First-principles data

With r²SCAN+U, we obtain for Fe5In3O12 (P-31m) a shear modulus μ of 75 GPa and an elastic modulus of 198 GPa.

Calculations on 1T-zirconium(IV) sulfide with r²SCAN+rVV10 yield a shear modulus μ of 26 GPa and an elastic modulus of 63 GPa.

Calculations on SnPO$_{3}$Cl$_{3}$ (No. 2) with r2SCAN meta-GGA yield a shear modulus μ of 11 GPa and an elastic modulus of 27 GPa.

Calculations on TiTaMn4 (P63mc) with DFT (PBEsol) yield a shear modulus μ of 69 GPa and an elastic modulus of 191 GPa.

Calculations on ZrTi$_{3}$Mo$_{2}$Fe$_{12}$ (No. 189) with r2SCAN meta-GGA yield a shear modulus μ of 91 GPa and an elastic modulus of 228 GPa.

Calculations on LaRhGa$_{4}$Ge$_{2}$ (No. 123) with r2SCAN meta-GGA yield a shear modulus μ of 31 GPa and an elastic modulus of 83 GPa.

Calculations on Y$_{2}$NiBC$_{2}$ (No. 129) with r2SCAN meta-GGA yield a shear modulus μ of 79 GPa and an elastic modulus of 200 GPa.

With r2SCAN meta-GGA, we obtain for V$_{3}$Mn$_{20}$C$_{6}$ (No. 139) a shear modulus μ of 103 GPa and an elastic modulus of 245 GPa.

Calculations on LiAg2F6 (C2/c) with r2SCAN meta-GGA yield a shear modulus μ of 16 GPa and an elastic modulus of 44 GPa.

With r2SCAN meta-GGA, we obtain for MoCrC (No. 33) a shear modulus μ of 130 GPa and an elastic modulus of 323 GPa.

Calculations on Li3Pt6Al (Cmmm) with r2SCAN meta-GGA yield a shear modulus μ of 65 GPa and an elastic modulus of 174 GPa.

Calculations on CrSbF$_{10}$ (No. 14) with r²SCAN+U+rVV10 yield a shear modulus μ of 12 GPa and an elastic modulus of 30 GPa.

With r2SCAN meta-GGA, we obtain for Cs2IF (R-3m) a shear modulus μ of 6 GPa and an elastic modulus of 16 GPa.

With r²SCAN+U, we obtain for nickel(II) orthosilicate olivine a shear modulus μ of 81 GPa and an elastic modulus of 208 GPa. Measurements on it find a shear modulus of 80.7 GPa (olivine, single crystal, 298 K, Hill average of single-crystal constants, Brillouin scattering).

With r2SCAN meta-GGA, we obtain for Sr$_{2}$Zr$_{2}$N$_{2}$S$_{3}$ (No. 12) a shear modulus μ of 46 GPa and an elastic modulus of 115 GPa.

With r2SCAN meta-GGA, we obtain for TaAs (I41md) a shear modulus μ of 104 GPa and an elastic modulus of 264 GPa.